Relaxed structures from a DFT study of the reaction Ga(CH3)3(g) → Ga(CH3)2* + CH3* (dissociative adsorption) at two neighbouring atoms of a step's edge (bare Si and bare Si) on otherwise H-covered Si(001)-2×1 with unrebonded SB steps

They can include metastable forms and reference structures, such as a clean host or a free molecule. Learned potentials proposed many of the starting structures, and made any amorphous part.

A slab (C3GaH107Si204, net moment 2 μB), relaxed in r2SCAN+rVV10 with the first 128 atoms held:
315
Lattice="15.3748 0 0 0 30.7495 0 0 0 27.5" pbc="T T F"
H 1.922 0.789 6
H 5.766 0.789 6
H 9.609 0.789 6
H 13.453 0.789 6
H 1.922 3.055 6
H 5.766 3.055 6
H 9.609 3.055 6
H 13.453 3.055 6
H 1.922 4.633 6
H 5.766 4.633 6
H 9.609 4.633 6
H 13.453 4.633 6
H 1.922 6.899 6
H 5.766 6.899 6
H 9.609 6.899 6
H 13.453 6.899 6
H 1.922 8.476 6
H 5.766 8.476 6
H 9.609 8.476 6
H 13.453 8.476 6
H 1.922 10.742 6
H 5.766 10.742 6
H 9.609 10.742 6
H 13.453 10.742 6
H 1.922 12.32 6
H 5.766 12.32 6
H 9.609 12.32 6
H 13.453 12.32 6
H 1.922 14.586 6
H 5.766 14.586 6
H 9.609 14.586 6
H 13.453 14.586 6
H 1.922 16.164 6
H 5.766 16.164 6
H 9.609 16.164 6
H 13.453 16.164 6
H 1.922 18.43 6
H 5.766 18.43 6
H 9.609 18.43 6
H 13.453 18.43 6
H 1.922 20.007 6
H 5.766 20.007 6
H 9.609 20.007 6
H 13.453 20.007 6
H 1.922 22.273 6
H 5.766 22.273 6
H 9.609 22.273 6
H 13.453 22.273 6
H 1.922 23.851 6
H 5.766 23.851 6
H 9.609 23.851 6
H 13.453 23.851 6
H 1.922 26.117 6
H 5.766 26.117 6
H 9.609 26.117 6
H 13.453 26.117 6
H 1.922 27.695 6
H 5.766 27.695 6
H 9.609 27.695 6
H 13.453 27.695 6
H 1.922 29.961 6
H 5.766 29.961 6
H 9.609 29.961 6
H 13.453 29.961 6
Si 1.922 1.922 6.968
Si 5.766 1.922 6.968
Si 9.609 1.922 6.968
Si 13.453 1.922 6.968
Si 1.922 5.766 6.968
Si 5.766 5.766 6.968
Si 9.609 5.766 6.968
Si 13.453 5.766 6.968
Si 1.922 9.609 6.968
Si 5.766 9.609 6.968
Si 9.609 9.609 6.968
Si 13.453 9.609 6.968
Si 1.922 13.453 6.968
Si 5.766 13.453 6.968
Si 9.609 13.453 6.968
Si 13.453 13.453 6.968
Si 1.922 17.297 6.968
Si 5.766 17.297 6.968
Si 9.609 17.297 6.968
Si 13.453 17.297 6.968
Si 1.922 21.14 6.968
Si 5.766 21.14 6.968
Si 9.609 21.14 6.968
Si 13.453 21.14 6.968
Si 1.922 24.984 6.968
Si 5.766 24.984 6.968
Si 9.609 24.984 6.968
Si 13.453 24.984 6.968
Si 1.922 28.828 6.968
Si 5.766 28.828 6.968
Si 9.609 28.828 6.968
Si 13.453 28.828 6.968
Si 0 1.922 8.327
Si 3.844 1.922 8.327
Si 7.687 1.922 8.327
Si 11.531 1.922 8.327
Si 0 5.766 8.327
Si 3.844 5.766 8.327
Si 7.687 5.766 8.327
Si 11.531 5.766 8.327
Si 0 9.609 8.327
Si 3.844 9.609 8.327
Si 7.687 9.609 8.327
Si 11.531 9.609 8.327
Si 0 13.453 8.327
Si 3.844 13.453 8.327
Si 7.687 13.453 8.327
Si 11.531 13.453 8.327
Si 0 17.297 8.327
Si 3.844 17.297 8.327
Si 7.687 17.297 8.327
Si 11.531 17.297 8.327
Si 0 21.14 8.327
Si 3.844 21.14 8.327
Si 7.687 21.14 8.327
Si 11.531 21.14 8.327
Si 0 24.984 8.327
Si 3.844 24.984 8.327
Si 7.687 24.984 8.327
Si 11.531 24.984 8.327
Si 0 28.828 8.327
Si 3.844 28.828 8.327
Si 7.687 28.828 8.327
Si 11.531 28.828 8.327
Si 0 0.002 9.624
Si 3.844 0.002 9.624
Si 7.688 0.001 9.624
Si 11.531 0.001 9.624
Si 0.002 7.685 9.623
Si 3.844 7.686 9.624
Si 7.689 7.686 9.625
Si 11.533 7.685 9.623
Si 0.002 3.843 9.744
Si 3.842 3.843 9.744
Si 7.688 3.843 9.744
Si 11.532 3.842 9.743
Si 3.864 11.514 9.72
Si 7.672 11.514 9.721
Si 11.541 11.516 9.721
Si 15.356 11.514 9.715
Si 3.863 15.371 9.685
Si 7.662 15.369 9.689
Si 11.55 15.368 9.688
Si 15.353 15.375 9.68
Si 3.877 19.219 9.681
Si 7.654 19.218 9.682
Si 11.569 19.219 9.68
Si 15.342 19.218 9.683
Si 3.863 23.066 9.686
Si 7.667 23.066 9.686
Si 11.552 23.066 9.686
Si 15.355 23.066 9.686
Si 3.861 26.924 9.714
Si 7.67 26.924 9.714
Si 11.549 26.924 9.714
Si 15.358 26.923 9.714
Si 1.922 0.021 10.932
Si 5.766 0.005 10.932
Si 9.609 0.019 10.932
Si 13.453 0.006 10.932
Si 1.923 7.667 10.932
Si 5.766 7.678 10.932
Si 9.612 7.663 10.931
Si 13.456 7.678 10.929
Si 9.614 19.22 10.949
Si 1.917 15.336 10.985
Si 9.605 15.319 10.996
Si 1.922 19.219 10.955
Si 1.922 23.11 10.995
Si 9.61 23.111 10.992
Si 5.764 3.839 11.147
Si 9.612 3.838 11.149
Si 13.455 3.841 11.149
Si 1.921 11.445 11.053
Si 9.603 11.443 11.072
Si 13.45 11.516 11.141
Si 5.763 15.377 11.107
Si 13.454 15.387 11.098
Si 5.764 19.218 11.123
Si 13.454 19.218 11.126
Si 5.765 23.052 11.099
Si 13.454 23.052 11.099
Si 5.765 26.919 11.139
Si 13.454 26.919 11.14
Si 1.922 26.994 11.052
Si 9.609 26.994 11.051
Si 1.922 3.843 11.152
Si 5.77 11.513 11.153
Si 1.911 13.395 12.319
Si 1.923 17.287 12.269
Si 9.62 17.285 12.258
Si 1.922 21.151 12.268
Si 9.611 21.152 12.266
Si 1.922 25.055 12.334
Si 9.61 25.056 12.332
Si 1.922 1.831 12.416
Si 5.765 1.824 12.41
Si 9.61 1.829 12.415
Si 13.453 1.824 12.411
Si 9.614 5.848 12.409
Si 1.922 5.856 12.414
Si 5.763 5.854 12.405
Si 13.457 5.858 12.407
Si 1.924 9.488 12.4
Si 5.768 9.493 12.416
Si 9.614 9.477 12.406
Si 13.456 9.497 12.403
Si 9.596 13.378 12.373
Si 1.922 28.949 12.399
Si 5.766 28.934 12.408
Si 9.609 28.948 12.399
Si 13.453 28.934 12.408
Si 5.758 13.471 12.523
Si 13.454 13.479 12.497
Si 5.76 17.293 12.518
Si 13.454 17.294 12.523
Si 5.765 21.143 12.521
Si 13.454 21.144 12.521
Si 5.765 24.956 12.495
Si 13.454 24.957 12.495
Si -0.001 1.21 13.628
Si 3.845 1.21 13.628
Si 7.687 1.21 13.628
Si 11.532 1.209 13.628
Si 0.001 6.476 13.627
Si 3.845 6.472 13.627
Si 7.688 6.455 13.617
Si 11.536 6.469 13.623
Si 0.002 8.888 13.622
Si 3.841 8.884 13.628
Si 7.692 8.861 13.623
Si 11.541 8.879 13.624
Si 0.001 29.548 13.624
Si 3.843 29.548 13.624
Si 7.688 29.548 13.624
Si 11.531 29.547 13.624
Si 11.464 13.543 13.745
Si 7.803 17.327 13.732
Si 0.071 13.482 13.768
Si 3.746 13.476 13.765
Si 7.748 13.559 13.79
Si 0.112 17.298 13.762
Si 3.732 17.293 13.766
Si 11.422 17.308 13.763
Si 0.111 21.14 13.762
Si 3.733 21.138 13.762
Si 11.421 21.149 13.759
Si 7.798 21.152 13.757
Si 0.071 24.957 13.769
Si 3.773 24.956 13.768
Si 7.759 24.964 13.766
Si 11.461 24.963 13.767
H 3.672 12.246 14.609
H 0.098 12.261 14.633
H 0.088 26.174 14.64
H 3.757 26.173 14.641
H 7.775 26.185 14.633
H 11.444 26.183 14.634
H 3.848 1.738 15.025
H 7.684 1.738 15.024
H 11.534 1.738 15.025
H 15.371 1.738 15.025
H 3.847 5.94 15.022
H 7.686 5.926 15.014
H 11.537 5.939 15.02
H 15.372 5.947 15.023
H 0.006 9.417 15.017
H 3.826 9.41 15.024
H 7.703 9.355 15.027
H 11.556 9.399 15.02
H 9.606 11.095 15.026
Si 0.712 15.388 15
Si 3.123 15.383 15.001
Si 8.414 15.449 15.011
Si 10.818 15.403 15.015
Si 0.718 19.219 14.98
Si 3.126 19.217 14.98
Si 8.407 19.234 14.973
Si 10.812 19.231 14.978
Si 0.717 23.05 14.996
Si 3.128 23.049 14.996
Si 8.404 23.06 14.995
Si 10.815 23.058 14.995
H 0.008 29.018 15.019
H 3.836 29.018 15.019
H 7.695 29.018 15.019
H 11.524 29.018 15.019
H 5.929 11.135 15.167
C 9.552 11.383 16.076
C 6.071 11.445 16.202
H 10.397 12.035 16.305
H 0.171 15.407 16.391
H 3.664 15.396 16.393
H 11.361 15.43 16.405
H 7.849 15.559 16.382
H 0.181 19.219 16.373
H 3.662 19.219 16.373
H 7.861 19.216 16.362
H 11.348 19.228 16.371
H 0.181 23.031 16.389
H 3.664 23.031 16.389
H 7.866 23.035 16.387
H 11.352 23.036 16.388
H 5.274 12.139 16.473
Ga 7.842 12.217 16.595
H 9.668 10.468 16.669
H 5.959 10.551 16.827
C 7.914 13.449 18.129
H 8.824 14.049 18.162
H 7.05 14.112 18.185
H 7.902 12.823 19.029
